At the r2SCAN level, the (111) surface of YMg2Ge2 (P4/mmm) shows a workfunction of 3.87 eV. According to LDA, Sc₂Au(001) surface (Pnma) has a workfunction of 3.30 eV. According to r2SCAN+rVV10, ZrAu₂Zn(331) surface (Fm3̄m) has a workfunction of 4.46 eV. According to r2SCAN+rVV10, the (110) surface of ScIn3 (I4/mmm) has a workfunction of 3.99 eV.